CuO (P42/mmc)
functional: AM05
frequency of the lowest Γ-point optical mode (negative values denote imaginary frequencies): 165.2 cm^-1

elpasolite K$_2$NaAlF$_6$
functional: PBEsol
frequency of the lowest Γ-point optical mode (negative values denote imaginary frequencies): 39.62 cm^-1
mean high-frequency relative permittivity: 2.024
isotropically averaged refractive index n(λ → ∞): 1.423
refractive index difference n$_e$ − n$_o$: 0.000
measured: refractive index 1.376 (elpasolite, at 589 nm)

Sc2GaAl3N6 (Cm)
functional: MACE-MPA-0 (machine-learned potential)
frequency of the lowest Γ-point optical mode (negative values denote imaginary frequencies): 131.5 cm^-1

α-LiH$_2$N, -4.5% biaxial strain in the (110) plane, other dimensions held
functional: r2SCAN
frequency of the lowest Γ-point optical mode (negative values denote imaginary frequencies): 102.5 cm^-1
mean high-frequency relative permittivity: 2.687
isotropically averaged refractive index n(λ → ∞): 1.639